- CN adsorbed on Mo(111), slab cell with a surface area of 1.2 nm²: RPBE//rev-vdW-DF2 adlayer energy of formation normalized per adsorbate, 0.8 adsorbates per nm², reference gases CH4, NH3 and H2 1.39 eV, adlayer energy of formation normalized per adsorbate, 3.3 adsorbates per nm², reference gases CH4, NH3 and H2 1.28 eV, adlayer energy of formation normalized per adsorbate, 5.8 adsorbates per nm², reference gases CH4, NH3 and H2 1.49 eV, adlayer energy of formation normalized per adsorbate, 7.5 adsorbates per nm², reference gases CH4, NH3 and H2 1.63 eV, adlayer energy of formation normalized per adsorbate, 9.2 adsorbates per nm², reference gases CH4, NH3 and H2 1.90 eV
- CH3O on Si-terminated t-MoSi2(112), slab cell with a surface area of 1.24 nm²: rev-vdW-DF2 (remark: not checked against measurements; the surface itself rearranges; may be far too high, as forms that rebuild the surface were set aside) adlayer energy of formation normalized per adsorbate, 10.5 adsorbates per nm², reference gases CH4, H2O and H2 0.30 eV, adlayer energy of formation normalized per adsorbate, 11.3 adsorbates per nm², reference gases CH4, H2O and H2 0.47 eV, adlayer energy of formation normalized per adsorbate, 12.9 adsorbates per nm², reference gases CH4, H2O and H2 0.95 eV
- adlayer of RuCp on Ru(10-11), slab cell with a surface area of 1.59 nm²: RPBE//rev-vdW-DF2 (remark: not checked against measurements) average formation energy per adsorbate with respect to solid Ru, CH4 gas and H2 gas, 4.4 adsorbates/nm² 6.81 eV
- an adlayer of CHC on Rh(211), 1.07 nm² cell: r2SCAN+rVV10//rev-vdW-DF2 (remark: the surface itself rearranges; the slab's lower magnetic state isn't used) mean energy of formation per adsorbate from CH4(g) and H2(g) at 8.4 per nm² 2.67 eV, mean energy of formation per adsorbate from CH4(g) and H2(g) at 9.4 per nm² 2.81 eV, mean energy of formation per adsorbate from CH4(g) and H2(g) at 11.2 per nm² 3.21 eV
- overlayer of CH3O on Si-terminated TiSi(210) (b < c < a setting), slab cell with a surface area of 0.97 nm²: optB88-vdW//rev-vdW-DF2 (remark: not checked against measurements) adlayer energy of formation normalized per adsorbate, 9.2 adsorbates per nm², reference gases CH4, H2O and H2 0.14 eV, adlayer energy of formation normalized per adsorbate, 10.3 adsorbates per nm², reference gases CH4, H2O and H2 0.30 eV
- an adlayer of NH on Si-terminated C49-TiSi2(021) (axes a < c < b), 1.36 nm² cell: RPBE//rev-vdW-DF2 (remark: not checked against measurements; the surface itself rearranges; a forced packing, past saturation) mean energy of formation per adsorbate from NH3(g) and H2(g) at 16.2 per nm² 0.25 eV
- N(CH3)2* on Ni-terminated δ-Ni2Si(100) (b < a < c), slab cell with a surface area of 1.05 nm²: RPBE//rev-vdW-DF2 (remark: not checked against measurements; the surface itself rearranges; a forced packing, past saturation) adlayer energy of formation normalized per adsorbate, 7.6 adsorbates per nm², reference gases CH4, NH3 and H2 4.14 eV
- ethylcyclopentadienyl adsorbates on iridium (111), slab cell with a surface area of 1.61 nm²: optB88-vdW//rev-vdW-DF2 (remark: not checked against measurements; a forced packing, past saturation) mean energy of formation per adsorbate from CH4(g) and H2(g) at 4.3 per nm² 6.34 eV
- CN/CoAl(110), Al/Co-terminated surface, slab cell with a surface area of 0.91 nm²: r2SCAN+rVV10//rev-vdW-DF2 (remark: not checked against measurements; the energy of spin polarization is rev-vdW-DF2's; may be far too high, as forms that rebuild the surface were set aside; the slab's lower magnetic state isn't used) adlayer energy of formation normalized per adsorbate, 12.1 adsorbates per nm², reference gases CH4, NH3 and H2 3.15 eV
- N(CH3)2/IrAl(110), Al/Ir-terminated surface, slab cell with a surface area of 1.02 nm²: rev-vdW-DF2 (remark: not checked against measurements) adlayer energy of formation normalized per adsorbate, 1.0 adsorbates per nm², reference gases CH4, NH3 and H2 1.36 eV, adlayer energy of formation normalized per adsorbate, 2.0 adsorbates per nm², reference gases CH4, NH3 and H2 1.32 eV, adlayer energy of formation normalized per adsorbate, 2.9 adsorbates per nm², reference gases CH4, NH3 and H2 1.33 eV, adlayer energy of formation normalized per adsorbate, 3.9 adsorbates per nm², reference gases CH4, NH3 and H2 1.32 eV, adlayer energy of formation normalized per adsorbate, 4.9 adsorbates per nm², reference gases CH4, NH3 and H2 1.74 eV, adlayer energy of formation normalized per adsorbate, 5.9 adsorbates per nm², reference gases CH4, NH3 and H2 2.06 eV
- SiF adsorbed on W(110), slab cell with a surface area of 1.14 nm²: r2SCAN+rVV10//rev-vdW-DF2 adlayer energy of formation normalized per adsorbate, 0.9 adsorbates per nm², reference gases HF, SiH4 and H2 -3.06 eV, adlayer energy of formation normalized per adsorbate, 2.6 adsorbates per nm², reference gases HF, SiH4 and H2 -3.07 eV, adlayer energy of formation normalized per adsorbate, 5.3 adsorbates per nm², reference gases HF, SiH4 and H2 -3.03 eV, adlayer energy of formation normalized per adsorbate, 7.9 adsorbates per nm², reference gases HF, SiH4 and H2 -2.97 eV, adlayer energy of formation normalized per adsorbate, 8.8 adsorbates per nm², reference gases HF, SiH4 and H2 -2.91 eV, adlayer energy of formation normalized per adsorbate, 10.5 adsorbates per nm², reference gases HF, SiH4 and H2 -2.80 eV
- adlayer of Cp on Si-terminated tetragonal WSi2(112), slab cell with a surface area of 1.24 nm²: optB88-vdW//rev-vdW-DF2 (remark: not checked against measurements) mean energy of formation per adsorbate from CH4(g) and H2(g) at 0.8 per nm² 4.74 eV, mean energy of formation per adsorbate from CH4(g) and H2(g) at 1.6 per nm² 4.83 eV, mean energy of formation per adsorbate from CH4(g) and H2(g) at 2.4 per nm² 4.88 eV, mean energy of formation per adsorbate from CH4(g) and H2(g) at 3.2 per nm² 4.92 eV, mean energy of formation per adsorbate from CH4(g) and H2(g) at 4.0 per nm² 5.02 eV, mean energy of formation per adsorbate from CH4(g) and H2(g) at 4.8 per nm² 5.26 eV
- H adlayer on the Ni(111) surface, slab cell with a surface area of 0.85 nm²: r2SCAN+rVV10//rev-vdW-DF2 (remark: not checked against measurements) adlayer formation energy per adsorbate at 1.2/nm², with gas-phase H2 as the reference state -0.60 eV, adlayer formation energy per adsorbate at 4.7/nm², with gas-phase H2 as the reference state -0.63 eV, adlayer formation energy per adsorbate at 7.1/nm², with gas-phase H2 as the reference state -0.64 eV, adlayer formation energy per adsorbate at 9.4/nm², with gas-phase H2 as the reference state -0.64 eV, adlayer formation energy per adsorbate at 11.8/nm², with gas-phase H2 as the reference state -0.64 eV, adlayer formation energy per adsorbate at 14.2/nm², with gas-phase H2 as the reference state -0.63 eV
- CN-covered Al-terminated θ-CuAl2(001), slab cell with a surface area of 1.46 nm²: optB88-vdW//rev-vdW-DF2 (remark: not checked against measurements; the surface itself rearranges; at best metastable in rev-vdW-DF2; lies above a mixture of thinner and denser layers in rev-vdW-DF2; may be far too high, as forms that rebuild the surface were set aside) adlayer energy of formation normalized per adsorbate, 11.6 adsorbates per nm², reference gases CH4, NH3 and H2 2.42 eV
- atomic P adlayer on Al/Ni-terminated NiAl(110), slab cell with a surface area of 0.94 nm²: r2SCAN+rVV10//rev-vdW-DF2 (remark: not checked against measurements) mean energy of formation per adsorbate from PH3(g) and H2(g) at 14.9 per nm² -0.52 eV, mean energy of formation per adsorbate from PH3(g) and H2(g) at 17.0 per nm² -0.46 eV
- N(CH3)2 adlayer on the Al-terminated γ-TiAl(110) surface, slab cell with a surface area of 1.37 nm²: r2SCAN+rVV10//rev-vdW-DF2 (remark: not checked against measurements; the surface itself rearranges; the slab's lower magnetic state isn't used) adlayer energy of formation normalized per adsorbate, 6.6 adsorbates per nm², reference gases CH4, NH3 and H2 1.98 eV